Computed values

alpha-cristobalite SiO$_2$ (101) surface carrying 4.9 × 10¹⁴ single silanols/cm², band of the C-H stretch of CH2 bonded to C and N (the lower in wavenumber of 2 such; 3 modes per cell) at the reacting site after the step O-H* + Hf(NEt2)4 → O-Hf(NEt2)3* + HNEt2, cell area 1.6 nm² by PBEsol (remark: the product may have lower forms) -> mean length of the stretching bonds 1.115 Å
amorphous HfO2 with 6.7 OH per nm², band of the Hf-O stretch of OH bonded to two Hf (one mode per cell) at the reacting site before the step O-H* + O-HfCl3* → (O)2HfCl2* + HCl (earlier: HfCl4 binds at O-H and loses Cl as HCl), 1.2 nm² cell by r2SCAN+rVV10 (remark: one small patch, and a learned potential made the glass) -> mean length of the stretching bonds 2.100 Å, Cartesian force constant between the bond's two atoms (along the bond) 8.5 eV/Å²
pristine Ru(0001), band of the symmetric C-H stretch of CH3 bonded to C (2 modes per cell) at the reacting site after the step SiH3(NiPr2) → SiH3* + NiPr2*, cell area 1.0 nm² by rev-vdW-DF2 (remark: the product may have lower forms) -> mean length of the stretching bonds 1.101 Å
bare Mo(110), band of the antisymmetric C-H stretch of CH3 bonded to N (2 modes per cell) at the reacting site before the step NMe2* → MeN=CH2* + H* (earlier: NMe2 is adsorbed alone), 1.1 nm² cell by PBEsol -> mean length of the stretching bonds 1.109 Å